Simulation summary

With RPBE on rescaled r²SCAN geometries (VASP), we obtain for Cu_Au at the ISF on the (111) plane in cubic Au (Fm-3m, No. 225) (referenced to the corresponding site in the bulk crystal) (remark: not checked against measurements) a relative energy of the site with local hexagonal stacking at a distance of 1.2 Å from the middle of the fault of 0.021 eV, a relative energy of the site with local cubic stacking at a distance of 3.6 Å from the middle of the fault of 0.008 eV and a relative energy of the site with local cubic stacking at a distance of 6.0 Å from the middle of the fault of 0.001 eV.